{"formula": "VO(S2O7)(SO4)", "sg": "P-1", "xc": "r2SCAN+rVV10", "EFG V_zz (V) [×10²¹ V/m²]": -3.92, "η of the EFG at V": 0.86, "magnitude of C_Q(V) [MHz]": 4.92, "position of the highest-frequency peak in the vanadium NQR spectrum [MHz]": 0.971}
{"formula": "Fr2KLaBr6", "sg": "Fm-3m", "xc": "r2SCAN+rVV10", "minimum La–Br interatomic distance [Å]": 2.90, "minimum K–Br interatomic distance [Å]": 3.06, "minimum Fr–Br interatomic distance [Å]": 4.22}
{"formula": "Rb4ThMo4O16", "sg": "C2/c", "xc": "r2SCAN", "theoretical direct gap E_g,dir with spin-orbit coupling included [eV]": 4.08}
{"formula": "Ba2ZnAl7", "sg": "P-4m2", "xc": "r2SCAN", "plasma frequency [eV]": 3.53, "RMS Fermi velocity [×10⁵ m/s]": 6.56, "figure of merit ρ_0λ [×10⁻¹⁶ Ω m²]": 28.6, "ω_p,min [eV]": 1.79, "largest principal value of ω_p [eV]": 4.14, "best-axis ρλ [×10⁻¹⁶ Ω m²]": 21.8}
{"formula": "PaO2 (protactinium dioxide)", "sg": "Fm-3m", "xc": "r2SCAN", "lightness (L*)": 57, "a* value": -18, "b* value": 57, "chroma (C*_ab)": 60}
{"formula": "Ag2BiF6", "sg": "C2/m", "xc": "r2SCAN", "remark": "elastically unstable", "C44 [GPa]": 12.7, "C55 [GPa]": 31.9, "C66 [GPa]": -0.5, "C15 [GPa]": 2.6, "C25 [GPa]": 8.1, "C35 [GPa]": -0.5}
{"formula": "SrAg6F8", "sg": "R-3", "xc": "r2SCAN", "m_e* (DOS) [m₀]": 0.62, "effective conduction band density of states (300 K) [per cm³]": 1.2e+19, "E_CB2 − E_CB1 [eV]": 3.38, "effective mass of holes [m₀]": 25, "density of states effective mass of holes [m₀]": 27, "effective valence band density of states (300 K) [per cm³]": 3.5e+21}
{"formula": "KPr(CO3)2", "sg": "C2/c", "xc": "r2SCAN", "remark": "4f levels left out", "E_hull [meV per atom]": 0.0, "mass per unit volume [g/cm^3]": 3.53}
{"formula": "La3Pt4Al2", "sg": "C2/m", "xc": "r2SCAN", "C11 [GPa]": 98.3, "C12 [GPa]": 96.4, "C13 [GPa]": 80.0, "C22 [GPa]": 141, "C23 [GPa]": 89.1, "C33 [GPa]": 116}
{"formula": "Ca3YIn2", "sg": "Pmc21", "xc": "r2SCAN", "minimum Ca–In interatomic distance [Å]": 3.13, "minimum Y–In interatomic distance [Å]": 3.26}
{"formula": "HfPS", "sg": "Immm", "xc": "r2SCAN", "Im ε_inter at ħω = 3 eV": 14, "Im ε_inter at ħω = 5 eV": 13}
{"formula": "Sr2CaRhO6", "sg": "Fm-3m", "xc": "HSE06", "theoretical E_g (direct) [eV]": 0.91}
{"formula": "NaLiPtF6", "sg": "P-31c", "xc": "r2SCAN", "E_hull [meV per atom]": 51, "energy of cohesion [eV atom⁻¹]": 3.79, "mass per unit volume [g/cm^3]": 5.14, "formation energy with SOC [eV atom⁻¹]": -2.293}
{"formula": "Sc6IrPd5", "sg": "Cmmm", "xc": "r2SCAN", "C44 [GPa]": 49.7, "C55 [GPa]": 49.3, "C66 [GPa]": 33.0}
{"formula": "BaAtF", "sg": "P4/nmm", "xc": "r2SCAN", "band gap E_g neglecting spin-orbit coupling (r2SCAN) [eV]": 4.15}
{"formula": "Ti3Ni12Zn", "sg": "P4/mmm", "xc": "r2SCAN", "volume per atom [Å³ per atom]": 11.3}
{"formula": "BaMo2O2(P2O7)2", "sg": "P21/c", "xc": "HSE06", "theoretical E_g (direct) [eV]": 3.24}
{"formula": "Zn3TeO6 (zinc orthotellurate)", "sg": "R-3", "xc": "r2SCAN", "slope of E_g versus pressure [meV/GPa]": 43.2, "theoretical derivative of the band gap with respect to ln V [eV]": -5.90, "theoretical logarithmic volume derivative of the minimum direct bandgap [eV]": -4.16, "bulk modulus under hydrostatic loading [GPa]": 136}
{"formula": "YbAg2", "sg": "I4/mmm", "xc": "r2SCAN", "bare intraband plasma frequency ħω_p [eV]": 3.94, "lowest plasmon energy [eV]": 6.32, "localised surface plasmon Q factor (−ε_1/ε_2) for 633 nm light": 1.0, "fraction of incident sunlight absorbed by an opaque specimen [%]": 37, "T_lum (film thickness 10 nm) [%]": 43, "width of the energy range where the principal components of Re ε differ in sign [eV]": 0.00}
{"formula": "Li3MnCr2Se6", "sg": "C2/m", "xc": "HSE06", "theoretical band gap in one spin channel [eV]": 2.51}
{"formula": "Ba3Sc2HfO9", "sg": "P-3m1", "xc": "r2SCAN", "modulus of rigidity (G) [GPa]": 70.3, "Young's modulus (Y) [GPa]": 180, "negative ratio of transverse to axial strain": 0.28, "mass per unit volume [g/cm^3]": 6.24, "bulk modulus under hydrostatic loading [GPa]": 138, "universal anisotropic index": 0.24}
{"formula": "Li6TeO6 (lithium orthotellurate)", "sg": "R-3", "xc": "r2SCAN", "m_h (∥ ab) [m₀]": 5.4, "effective hole mass along the crystallographic c axis [m₀]": 5.3}
{"formula": "Ba4Zn3Si5", "sg": "P-6m2", "xc": "r2SCAN", "density of states at the Fermi energy [per eV per atom]": 0.39}
{"formula": "MgV2O4", "sg": "P1", "xc": "r2SCAN+U", "valence band edge splitting ΔE_v between spin channels [eV]": 0.08, "spin splitting between the conduction band edges [eV]": 0.08}